crystal; system; method; remark; Eb (positive if bound) relative to an isolated NH₂ radical at fixed charge +1 [eV]; binding energy (positive if bound) relative to a free NH2 radical (Fermi level at the VBM of 4H-SiC) [eV]
C dangling bond (backed by three C, a C on a Si site of the top layer) with added NH2 near the interface of SiO2 on the polar faces of 4H-SiC (model 4); d = 1.1 Å into 4H-SiC, interface 1: SiO₂/Si-face 4H-SiC(0001); HISS; "one site in one model; the site was built around H, so may be tight; a lower structure may be missing; the defect moves or rebonds away from this site; its depth differs with its charge; not checked against measurements"; 2.59; 2.59